Calculated properties

SrGa2O(BO3)2 (space group R32), n-type carriers
functional: r²SCAN + SOC
Seebeck coefficient at 600 K (doping 1e+18 per cm³): -507 μV/K
Seebeck coefficient at 600 K (doping 1e+19 per cm³): -311 μV/K
Seebeck coefficient at 600 K (doping 1e+20 per cm³): -134 μV/K

TiSn4O10 (space group P-1), holes
functional: HSE06 + SOC
Seebeck coefficient at 600 K (doping 1e+18 per cm³): 640 μV/K
Seebeck coefficient at 600 K (doping 1e+19 per cm³): 442 μV/K
Seebeck coefficient at 600 K (doping 1e+20 per cm³): 249 μV/K
Seebeck coefficient at 600 K (doping 1e+21 per cm³): 94 μV/K